| formula | system | functional | remark | result |
|---|---|---|---|---|
| amorphous In-Zn oxide (In:Zn = 1:1) | O atom (bonded to 3 In and 1 Zn; 3.00 Å from the defect) at an O vacancy (charge +2; the missing O was bonded to 2 In and 2 Zn; nearest metals Zn at 2.1 Å, In at 2.3 Å, Zn at 2.5 Å, In at 3.0 Å and In at 3.6 Å) | r2SCAN | such values missed their lab check; a learned potential made the glass; includes a lasting rearrangement of the glass; the sign means little, as η is near 1 | quadrupole coupling C_Q of ¹⁷O 3.38 MHz; field-gradient asymmetry η 0.97 |
| non-crystalline In–Ga–Zn oxide with [In]:[Ga]:[Zn] = 2:3:1 | O atom (bonded to 3 Ga; 3.34 Å from the defect) at interstitial H (charge -1; as a hydroxyl; nearest metals Ga at 2.4 Å, Ga at 2.5 Å, In at 2.6 Å, Ga at 2.8 Å and In at 3.2 Å) | LAK on r2SCAN geometries | such values missed their lab check; a learned potential made the glass; the structure isn't a minimum in HSE06; metals trap two of the electrons, and in HSE06 such forms are almost never as stable as charge +1 | quadrupole coupling C_Q of ¹⁷O 5.72 MHz |
| amorphous Ga-Zn mixed oxide with a molar Ga-to-Zn ratio of 1:2 | O atom (bonded to 1 Ga and 2 Zn at 1.81 to 1.90 Å) (the higher in coupling of 2 such), defect-free, quenched sample 7 | r2SCAN with semicore states | such values missed their lab check; a learned potential made the glass | quadrupole coupling C_Q of ¹⁷O 5.12 MHz |
| amorphous In-Ga mixed oxide with a molar In-to-Ga ratio of 3:1 | O atom (bonded to 2 In and 1 Ga at 1.87 to 2.18 Å), defect-free, quenched sample 5 | LAK on r2SCAN geometries | such values missed their lab check; a learned potential made the glass | quadrupole coupling C_Q of ¹⁷O 4.46 MHz |
| amorphous In-Ga mixed oxide with a molar In-to-Ga ratio of 1:2 | O atom (bonded to 1 In and 2 Ga; 2.38 Å from the defect) at interstitial H (charge -1; as H on metal; nearest metals In at 1.8 Å, Ga at 2.3 Å, Ga at 2.5 Å, In at 3.0 Å and In at 3.1 Å) | HSE06 on r2SCAN geometries | such values missed their lab check; a learned potential made the glass; usually not the lowest form at this charge | quadrupole coupling C_Q of ¹⁷O 5.31 MHz |
| amorphous In-Ga mixed oxide with a molar In-to-Ga ratio of 2:1 | O atom (bonded to 3 In and 1 Ga; 2.89 Å from the defect) at an O vacancy (charge 0; the missing O was bonded to 2 In and 1 Ga; nearest metals Ga at 1.6 Å, In at 1.9 Å, In at 2.6 Å, Ga at 3.1 Å and In at 3.6 Å) | r2SCAN | such values missed their lab check; a learned potential made the glass | quadrupole coupling C_Q of ¹⁷O -2.91 MHz; field-gradient asymmetry η 0.26 |
| amorphous In-Zn mixed oxide with a molar In-to-Zn ratio of 1:2 | O atom (bonded to 2 In and 2 Zn; 3.95 Å from the defect) at an O vacancy holding two H (charge 0; as two H on metals; the missing O was bonded to 2 In and 2 Zn; nearest metals In at 2.1 Å, Zn at 2.2 Å, Zn at 2.4 Å, In at 2.8 Å and Zn at 3.0 Å) | LAK on r2SCAN geometries | such values missed their lab check; a learned potential made the glass; includes a lasting rearrangement of the glass | quadrupole coupling C_Q of ¹⁷O 1.28 MHz |
| non-crystalline In–Ga–Zn oxide with [In]:[Ga]:[Zn] = 1:1:4 | O atom (bonded to 1 Ga and 3 Zn; 2.76 Å from the defect) at an O vacancy (charge +2; the missing O was bonded to 1 Ga and 2 Zn; nearest metals Zn at 2.1 Å, Zn at 2.3 Å, Ga at 2.9 Å, Zn at 3.1 Å and Zn at 3.2 Å) | HSE06 on r2SCAN geometries | such values missed their lab check; a learned potential made the glass | quadrupole coupling C_Q of ¹⁷O 3.93 MHz |
| amorphous In-Zn mixed oxide with a molar In-to-Zn ratio of 2:1 | O atom (bonded to 2 In and 2 Zn; 3.15 Å from the defect) at an O vacancy holding two H (charge +2; as one H on metal and a hydroxyl; the missing O was bonded to 4 In; nearest metals In at 2.1 Å, In at 2.3 Å, In at 2.3 Å, In at 2.7 Å and Zn at 3.7 Å) | r2SCAN | such values missed their lab check; a learned potential made the glass | quadrupole coupling C_Q of ¹⁷O 1.74 MHz; field-gradient asymmetry η 0.64 |
| non-crystalline In–Ga–Zn oxide with [In]:[Ga]:[Zn] = 3:1:2 | O atom (bonded to 3 In and 1 Zn; 3.53 Å from the defect) at interstitial H (charge -1; as a hydroxyl; nearest metals Ga at 2.3 Å, In at 2.6 Å, In at 2.8 Å, In at 2.8 Å and Ga at 3.0 Å) | HSE06 on r2SCAN geometries | such values missed their lab check; a learned potential made the glass; it may ionize in a larger cell; metals trap two of the electrons, and in HSE06 such forms are almost never as stable as charge +1 | quadrupole coupling C_Q of ¹⁷O -1.54 MHz |
| amorphous In-Zn mixed oxide with a molar In-to-Zn ratio of 1:3 | O atom (bonded to 2 In and 2 Zn; 3.17 Å from the defect) at an O vacancy (charge +2; the missing O was bonded to 2 In and 2 Zn; nearest metals In at 2.4 Å, In at 2.5 Å, Zn at 2.5 Å, Zn at 2.9 Å and Zn at 2.9 Å) | LAK on r2SCAN geometries | such values missed their lab check; a learned potential made the glass | quadrupole coupling C_Q of ¹⁷O 2.18 MHz |
| amorphous Ga-Zn mixed oxide with a molar Ga-to-Zn ratio of 5:1 | O atom (of a hydroxyl; neighbours Ga at 1.91 Å (which has 5 O), Ga at 1.95 Å (3 O); H at 1.007 Å; 1.01 Å from the defect) at interstitial H (charge -1; as a hydroxyl; nearest metals Ga at 2.4 Å, Ga at 2.5 Å, Ga at 2.6 Å, Ga at 2.6 Å and Ga at 2.9 Å) | LAK on r2SCAN geometries | such values missed their lab check; a learned potential made the glass; metals trap two of the electrons; includes a lasting rearrangement of the glass | quadrupole coupling C_Q of ¹⁷O 6.69 MHz; field-gradient asymmetry η 0.35 |
| non-crystalline In–Ga–Zn oxide with [In]:[Ga]:[Zn] = 1:3:6 | O atom (bonded to 1 In, 2 Ga and 1 Zn; 2.83 Å from the defect) at an O vacancy (charge +2; the missing O was bonded to 1 Ga and 3 Zn; nearest metals Zn at 1.7 Å, Ga at 2.3 Å, Ga at 2.6 Å, Zn at 2.8 Å and Zn at 2.8 Å) | LAK on r2SCAN geometries | such values missed their lab check; a learned potential made the glass; includes a lasting rearrangement of the glass | quadrupole coupling C_Q of ¹⁷O -1.78 MHz |
| non-crystalline In–Ga–Zn oxide with [In]:[Ga]:[Zn] = 1:4:1 | O atom (bonded to 3 Ga at 1.83 to 1.95 Å), defect-free, quenched sample 4 | r2SCAN with semicore states | such values missed their lab check; a learned potential made the glass | quadrupole coupling C_Q of ¹⁷O 4.87 MHz |
| amorphous InGaZnO₄ generated with a cooling rate of 3 K/ps | O atom (bonded to 2 Ga and 1 Zn; 3.47 Å from the defect) at an O vacancy holding two H (charge +2; as one H on metal and a hydroxyl; the missing O was bonded to 2 In and 2 Zn; nearest metals In at 2.1 Å, In at 2.1 Å, Zn at 2.2 Å, Zn at 2.5 Å and Ga at 3.4 Å) | HSE06 on r2SCAN geometries | such values missed their lab check; a learned potential made the glass | quadrupole coupling C_Q of ¹⁷O 5.04 MHz |
| amorphous Ga₂O₃ | O atom (bonded to 3 Ga; 3.11 Å from the defect) at interstitial H (charge -1; as H on metal; nearest metals Ga at 1.5 Å, Ga at 2.4 Å, Ga at 3.1 Å, Ga at 3.2 Å and Ga at 3.3 Å) | HSE06 on r2SCAN geometries | such values missed their lab check; a learned potential made the glass; usually not the lowest form at this charge | quadrupole coupling C_Q of ¹⁷O 5.46 MHz |
| amorphous In₂O₃ | O atom (bonded to 4 In at 2.16 to 2.26 Å), defect-free, quenched sample 6 | LAK on r2SCAN geometries | such values missed their lab check; a learned potential made the glass | quadrupole coupling C_Q of ¹⁷O 0.88 MHz |
| non-crystalline In–Ga–Zn oxide with [In]:[Ga]:[Zn] = 1:2:1 | O atom (bonded to 2 In and 2 Ga at 1.97 to 2.46 Å), defect-free, quenched sample 7 | r2SCAN with semicore states | such values missed their lab check; a learned potential made the glass | quadrupole coupling C_Q of ¹⁷O -2.02 MHz |
| non-crystalline In–Ga–Zn oxide with [In]:[Ga]:[Zn] = 10:1:1 | O atom (bonded to 4 In; 3.55 Å from the defect) at an O vacancy with one H 2.7 Å away (charge -1; as H on metal; the missing O was bonded to 3 In; the metals nearest to the vacant site are Ga at 1.6 Å, In at 2.1 Å, In at 2.1 Å, In at 2.2 Å and In at 3.9 Å) | r2SCAN | such values missed their lab check; a learned potential made the glass; it may ionize in a larger cell; metals trap two of the electrons, and in HSE06 such forms are almost never as stable as charge +1 | quadrupole coupling C_Q of ¹⁷O 2.51 MHz; field-gradient asymmetry η 0.23 |
| amorphous Ga-Zn oxide (Ga:Zn = 2:1) | O atom (bonded to 2 Ga and 1 Zn; 3.12 Å from the defect) at an O vacancy (charge +2; the missing O was bonded to 2 Ga and 2 Zn; nearest metals Ga at 2.1 Å, Zn at 2.2 Å, Ga at 2.4 Å, Ga at 3.5 Å and Zn at 3.5 Å) | HSE06 on r2SCAN geometries | such values missed their lab check; a learned potential made the glass; includes a lasting rearrangement of the glass | quadrupole coupling C_Q of ¹⁷O 5.57 MHz |
| non-crystalline In–Ga–Zn oxide with [In]:[Ga]:[Zn] = 2:1:1 | O atom (bonded to 1 In, 1 Ga and 1 Zn at 1.81 to 2.05 Å), defect-free, quenched sample 8 | LAK on r2SCAN geometries | such values missed their lab check; a learned potential made the glass | quadrupole coupling C_Q of ¹⁷O 4.07 MHz |
| non-crystalline In–Ga–Zn oxide with [In]:[Ga]:[Zn] = 4:1:1 | O atom (bonded to 3 In; 3.94 Å from the defect) at interstitial H (charge -1; as H on metal; nearest metals Zn at 1.8 Å, In at 1.8 Å, Zn at 3.2 Å, Ga at 3.4 Å and Ga at 3.7 Å) | HSE06 on r2SCAN geometries | such values missed their lab check; a learned potential made the glass; usually not the lowest form at this charge; includes a lasting rearrangement of the glass | quadrupole coupling C_Q of ¹⁷O 4.27 MHz |
| non-crystalline In–Ga–Zn oxide with [In]:[Ga]:[Zn] = 2:1:3 | O atom (bonded to 2 In, 1 Ga and 1 Zn; 3.16 Å from the defect) at an O vacancy (charge +2; the missing O was bonded to 3 In and 1 Zn; nearest metals In at 2.1 Å, In at 2.4 Å, In at 2.7 Å, Zn at 2.8 Å and Zn at 3.4 Å) | r2SCAN | such values missed their lab check; a learned potential made the glass; includes a lasting rearrangement of the glass | quadrupole coupling C_Q of ¹⁷O 1.64 MHz; field-gradient asymmetry η 0.89 |
| non-crystalline In–Ga–Zn oxide with [In]:[Ga]:[Zn] = 1:3:2 | O atom (bonded to 1 In, 2 Ga and 1 Zn; to 1 In and 2 Ga without the defect; 3.36 Å from the defect) at an O vacancy (charge +2; the missing O was bonded to 3 Ga; nearest metals Ga at 1.9 Å, Ga at 2.1 Å, Ga at 2.4 Å, Ga at 3.3 Å and Ga at 3.3 Å) | HSE06 on r2SCAN geometries | such values missed their lab check; a learned potential made the glass; includes a lasting rearrangement of the glass | quadrupole coupling C_Q of ¹⁷O 2.33 MHz |